At the r²SCAN level, Sc₈Ge₃AsTe₄ [R3̄m, No. 166] shows an interband ε_2 at 3 eV of 12 and an interband ε_2 at 5 eV of 8.1. At the r2SCAN+rVV10 level, C₁₅H₁₄CoN₂O₄ [P1̄, No. 2] shows a mean Bader basin volume V_Bader of N of 12.9 Å³, a mean Bader basin volume V_Bader of H of 6.1 Å³, a mean Bader basin volume V_Bader of Co of 9.7 Å³, a mean Bader basin volume V_Bader of C of 9.3 Å³ and a mean Bader basin volume V_Bader of O of 15.6 Å³. According to HSE, lanthanum yttrium arsenide (La₅YAs₆) [C2/m, No. 12] has a calculated E_gap of 0.00 eV. According to r2SCAN+rVV10, Rb₂USb₂Se₆ [C2/m, No. 12] has an electric field gradient V_zz at Rb of -4.53 ×10²¹ V/m², a η_Q(Rb) of 0.16, a Rb quadrupolar coupling magnitude of 14.6 MHz, a highest-frequency Rb NQR line of 7.34 MHz, an electric field gradient V_zz at Sb of -3.29 ×10²¹ V/m² and a η_Q(Sb) of 0.32.